DFT results

With HSE03, we obtain for Cs$_{2}$CoSe$_{2}$ (space group No. 72) (remark: not the ground state) a net magnetic moment μ of 0.6 Bohr magnetons per atom.
Calculations on TiCoPtAl (space group No. 99) (in the unit cell of TiRuPtAl) with GGA-PBEsol yield an average distance from each atom to its closest neighbor of 2.614 Å and a mean bond length between the Co site and its 14 nearest neighbours of 2.798 Å.